Simulation summary

With r2SCAN+rVV10, we obtain for C12H12O7 (P-1) a DOS effective mass md* of the conduction band of 8.3 m0, an effective conduction band density of states (300 K) of 6e+20 cm⁻³, a gap to the next-higher conduction band of 0.00 eV, an effective hole mass of 8.4 m0, a hole DOS effective mass of 6.0 m0 and an effective density of states in the valence band at 300 K of 3.7e+20 cm⁻³.

Calculations on CsAs3O8 (C2/c) with r2SCAN yield a DOS effective mass md* of the conduction band of 0.51 m0, an effective conduction band density of states (300 K) of 9.1e+18 cm⁻³, a gap to the next-higher conduction band of 1.88 eV, an effective hole mass of 3.3 m0, a hole DOS effective mass of 3.3 m0 and an effective density of states in the valence band at 300 K of 1.5e+20 cm⁻³.

With r2SCAN, we obtain for Mg2CdP2 (P3m1) a DOS effective mass md* of the conduction band of 0.96 m0, an effective conduction band density of states (300 K) of 2.4e+19 cm⁻³, a gap to the next-higher conduction band of 0.88 eV, an effective hole mass of 0.44 m0, a hole DOS effective mass of 0.89 m0 and an effective density of states in the valence band at 300 K of 2.1e+19 cm⁻³.

With r2SCAN+rVV10, we obtain for Cd1 Cl4 Cs1 K1 (P21/m, No. 11) a DOS effective mass md* of the conduction band of 0.53 m0, an effective conduction band density of states (300 K) of 9.6e+18 cm⁻³, a gap to the next-higher conduction band of 0.99 eV, an effective hole mass of 1.6 m0, a hole DOS effective mass of 5.2 m0 and an effective density of states in the valence band at 300 K of 3e+20 cm⁻³.

Calculations on BaSr2ZrO5 (Immm) with r2SCAN yield a DOS effective mass md* of the conduction band of 1.3 m0, an effective conduction band density of states (300 K) of 3.6e+19 cm⁻³, a gap to the next-higher conduction band of 1.22 eV, an effective hole mass of 2.8 m0, a hole DOS effective mass of 7.9 m0 and an effective density of states in the valence band at 300 K of 5.5e+20 cm⁻³.

With r2SCAN, we obtain for Ba1 Cd1 La2 O5 (I4/mcm, No. 140) a DOS effective mass md* of the conduction band of 1.1 m0, an effective conduction band density of states (300 K) of 2.8e+19 cm⁻³, a gap to the next-higher conduction band of 0.53 eV, an effective hole mass of 1.7 m0, a hole DOS effective mass of 3.1 m0 and an effective density of states in the valence band at 300 K of 1.4e+20 cm⁻³.

Calculations on Na2TeO3 (P21/c) with r2SCAN yield a DOS effective mass md* of the conduction band of 1.9 m0, an effective conduction band density of states (300 K) of 6.4e+19 cm⁻³, a gap to the next-higher conduction band of 0.00 eV, an effective hole mass of 1.2 m0, a hole DOS effective mass of 1.8 m0 and an effective density of states in the valence band at 300 K of 6.2e+19 cm⁻³.

With r2SCAN+U, we obtain for Li2 Mn1 O4 Sn1 (I-4m2, No. 119) a DOS effective mass md* of the conduction band of 0.40 m0, an effective conduction band density of states (300 K) of 6.3e+18 cm⁻³, a spacing of the two lowest conduction bands in the spin channel of the CBM of 3.25 eV, an effective hole mass of 4.3 m0, a hole DOS effective mass of 5.8 m0 and an effective density of states in the valence band at 300 K of 3.5e+20 cm⁻³.

With r2SCAN+rVV10, we obtain for C13H11BrF3NO4 (P-1) a DOS effective mass md* of the conduction band of 6.6 m0, an effective conduction band density of states (300 K) of 4.3e+20 cm⁻³, a gap to the next-higher conduction band of 0.03 eV, an effective hole mass of 6.2 m0, a hole DOS effective mass of 6.7 m0 and an effective density of states in the valence band at 300 K of 4.4e+20 cm⁻³.

Calculations on C18H20Cd2N10O12 (P-1, No. 2) with r2SCAN+rVV10 yield a DOS effective mass md* of the conduction band of 19 m0, an effective conduction band density of states (300 K) of 2.1e+21 cm⁻³, a gap to the next-higher conduction band of 0.03 eV, an effective hole mass of 5.8 m0, a hole DOS effective mass of 7.8 m0 and an effective density of states in the valence band at 300 K of 5.5e+20 cm⁻³.

Calculations on Ca1 Co1 O4 Sn1 (Imma, No. 74) with r2SCAN+U yield a DOS effective mass md* of the conduction band of 0.40 m0, an effective conduction band density of states (300 K) of 6.3e+18 cm⁻³, a spacing of the two lowest conduction bands in the spin channel of the CBM of 1.17 eV, an effective hole mass of 3.8 m0, a hole DOS effective mass of 9.5 m0 and an effective density of states in the valence band at 300 K of 7.4e+20 cm⁻³.

Calculations on C2 Cl6 S7 (P-1, No. 2) with r2SCAN+rVV10 yield a DOS effective mass md* of the conduction band of 4.3 m0, an effective conduction band density of states (300 K) of 2.2e+20 cm⁻³, a gap to the next-higher conduction band of 0.13 eV, an effective hole mass of 5.7 m0, a hole DOS effective mass of 6.2 m0 and an effective density of states in the valence band at 300 K of 3.9e+20 cm⁻³.

With r2SCAN, we obtain for K2La2IrO7 (R-3c) a DOS effective mass md* of the conduction band of 11 m0, an effective conduction band density of states (300 K) of 9.2e+20 cm⁻³, a spacing of the two lowest conduction bands in the spin channel of the CBM of 0.00 eV, an effective hole mass of 8.7 m0, a hole DOS effective mass of 12 m0 and an effective density of states in the valence band at 300 K of 1e+21 cm⁻³.

With r2SCAN+rVV10, we obtain for C2H2Cl2N2PbS2 (P212121, No. 19) a DOS effective mass md* of the conduction band of 7.0 m0, an effective conduction band density of states (300 K) of 4.6e+20 cm⁻³, a gap to the next-higher conduction band of 0.00 eV, an effective hole mass of 2.9 m0, a hole DOS effective mass of 4.0 m0 and an effective density of states in the valence band at 300 K of 2e+20 cm⁻³.

Calculations on Cd1 Co1 F6 (R-3, No. 148) with r2SCAN+U yield a DOS effective mass md* of the conduction band of 15 m0, an effective conduction band density of states (300 K) of 1.4e+21 cm⁻³, a spacing of the two lowest conduction bands in the spin channel of the CBM of 0.35 eV, an effective hole mass of 10 m0, a hole DOS effective mass of 17 m0 and an effective density of states in the valence band at 300 K of 1.7e+21 cm⁻³.

With r2SCAN+rVV10, we obtain for F5 Sb1 (C2/c, No. 15) a DOS effective mass md* of the conduction band of 0.83 m0, an effective conduction band density of states (300 K) of 1.9e+19 cm⁻³, a gap to the next-higher conduction band of 1.88 eV, an effective hole mass of 17 m0, a hole DOS effective mass of 20 m0 and an effective density of states in the valence band at 300 K of 2.2e+21 cm⁻³.